DFT results

At the PBEsol ΔSCF on r2SCAN+rVV10 geometries level, an O atom (bonded to H and C; donating an H bond to O) of intact adsorbed acetic acid on hydroxylated (-111) surface of monoclinic ZrO2 with 4.5 bridging OH groups per nm² (coverage 0.75 per nm²) (remark: its lab check passed, but had no case like this; at best metastable, as a reacted form is lower; a bond of the surface opens) shows an O 1s BE (vs. E_vac of the adsorbate-free surface, one-point calibration to experiment) of 537.61 eV and an O 1s binding energy shift relative to the substrate peak of 2.78 eV.

According to PBEsol on r2SCAN geometries, the model's only Hf atom bonded to five O and two Ti in the orthorhombic Hf0.5Zr0.5O2 in a stack of orthorhombic Hf0.5Zr0.5O2 between TiN(111) electrodes (remark: atoms' shifts narrowly missed their lab check; one small model of the interface; the stack's own moments are left out; the shift's zero is unsure by a few tenths of an eV; the frozen core made Hf's shifts 21% too large in test molecules) has an initial-state Hf 4f binding-energy shift (relative to the mean line 3 to 5.5 Å from the metal in the orthorhombic Hf0.5Zr0.5O2) of -0.14 eV.

According to r²SCAN, the point defect As_i in orthorhombic hafnia (No. 29) (remark: the guest may have taken a host atom's site) has an arsenic Bader net charge at a total defect charge of -3 of -1.24 e.

At the r²SCAN level, ZnO (wurtzite), Mg content 25% of all cation sites, Mg in alternate (0001) layers only (stress-free, Zn36Mg12O48 cell) (remark: not checked against measurements) shows an a lattice parameter of 3.246 angstrom and a c lattice parameter of 5.178 angstrom.

According to B2GP-PLYP-D3(BJ)//ωB97X-D3(BJ), the gas-phase dissociative electron attachment e⁻ + i-C4H10 → tBu + H⁻ (parent molecule: isobutane) (remark: not checked against measurements) has a thermochemical threshold Eth(0 K) of 3.47 eV.

At the r²SCAN level, the point defect W_Ni in B31 nickel monosilicide (remark: not checked against measurements) shows a relaxation volume of 9.5 Å^3, a rate of change of formation energy with (001) in-plane biaxial tensile strain of -64 meV/% and a ∂E_form/∂ε for [100] uniaxial loading with free lateral relaxation, tensile strain positive of -74 meV/%.

At the RPBE//rev-vdW-DF2 level, the decomposition of surface-bound CH3C(CH2)OH to surface-bound CH3C(CH)OH and hydrogen adatom on Rh(211) (remark: not checked against measurements) shows a ΔE_rxn (species adsorbed separately) of -0.15 eV.

At the PBEsol level, a random distribution of Al on the Ta sublattice of hexagonal tantalum nitride (No. 187) (11.8 per 100 lattice sites, or 24% of the Ta sites) shows a typical nearest-neighbour Al–Al separation of 2.87 angstrom, a typical separation of Al from its nearest Ta neighbour of 2.79 angstrom, a typical separation of Al from its nearest N neighbour of 2.06 angstrom, a typical nearest-neighbour Ta–Ta separation of 2.84 angstrom, a typical separation of Ta from its nearest N neighbour of 2.18 angstrom and a typical nearest-neighbour N–N separation of 2.80 angstrom.

According to HSE06, a nearest-neighbor H_i–Cu_Zn pair in zincite (zinc oxide) (charge +1, spin 1/2, about Cs symmetry, nucleus: O with 1 Cu at 1.90 Å and 3 Zn at 2.02 Å, 1.9 Å from the atom with the most spin) has an a_iso(¹⁷O) of -43.7 MHz, an anisotropic ¹⁷O hyperfine coupling constant b (A∥ = a + 2b) of -20.3 MHz, a ¹⁷O quadrupole coupling constant of -3.07 MHz, an electric field gradient asymmetry parameter of 0.11, a site spin magnetisation (Voronoi-cell integration) of 0.116 electrons and a s contribution to the site's PAW-sphere spin magnetisation of 0.006 electrons.

At the harmonic transition-state theory on r2SCAN+rVV10//rev-vdW-DF2 level, the reaction SiH2Cl2* → SiHCl2* + H* on Si-terminated TaSi2(10-12) (remark: the same calculation in rev-vdW-DF2 missed its lab check on barriers) shows a log10 of the rate constant of the forward reaction in s⁻¹ at 200 °C of 12.9, a log10 of the rate constant of the forward reaction in s⁻¹ at 300 °C of 13.0, a log10 of the rate constant of the forward reaction in s⁻¹ at 400 °C of 13.0, a log10(k_rev/s⁻¹) at 300 °C, per site at unit coverages of 8.8 and a base-10 logarithm of the reactive sticking coefficient at 300 °C of 0.0.

According to B2GP-PLYP-D3(BJ)//ωB97X-D3(BJ), dissociative electron attachment to gas-phase CH2FCHF giving CH2FCH⁻ (a weakly bound complex of fragments) + F (parent molecule: 1,2-difluoroethyl radical) (remark: not checked against measurements) has a thermochemical threshold Eth(0 K) of 3.12 eV.

According to PBEsol on r2SCAN+rVV10 geometries, perovskite CaTiO3 with 4 La for Ca and 4 Al for Ti in 8 formula units (one quasi-random cell, stress-free, space group P1, pseudocubic axes a ≤ b ≤ c) (remark: not checked against measurements) has a ⟨Z*aa⟩ of Ca of 2.59 e, a mean Ca BEC along b of 2.68 e, a mean Born effective charge Z*cc of Ca of 2.65 e, a ⟨Z*aa⟩ of La of 4.16 e, a mean La BEC along b of 4.24 e and a mean Born effective charge Z*cc of La of 4.27 e.